{"compound": "Ti3SbN", "space_group": "Pm-3m, #221", "method": "r²SCAN", "net spin moment [μB per atom]": 0.59}
{"compound": "Al2Ga4O9", "space_group": "C2/m, #12", "method": "HSE", "net spin moment [μB per atom]": 0.00}
{"compound": "Er3Zn4Si4", "space_group": "Fmm2", "method": "r²SCAN", "incompressibility [GPa]": 88}
{"compound": "GaNaSi", "space_group": "P63/mmc, #194", "method": "GGA-PBEsol", "modulus of elasticity in shear [GPa]": 27, "tensile modulus [GPa]": 65}
{"compound": "LiB32N32", "space_group": "P-3m1", "method": "r2SCAN+rVV10", "remark": "the magnetic order is undecided", "highest magnetic moment on any atom [μ_B]": 0.08, "saturation magnetic polarisation Js [T]": 0.02}
{"compound": "NiAs-type MgTe", "space_group": "P63/mmc", "experiment": "MgTe (wurtzite (B4), P63mc): formation enthalpy -208 kJ/mol (298 K)", "method": "r²SCAN", "formation energy [eV/atom]": -1.00}
{"compound": "MgSr2O2Te", "space_group": "P4/mmm, #123", "method": "r2SCAN+rVV10", "incompressibility [GPa]": 71}
{"compound": "Sn3ZnO7", "space_group": "P-1, #2", "system": "(-241) surface", "method": "r²SCAN", "surface energy σ [J/m^2]": 1.28}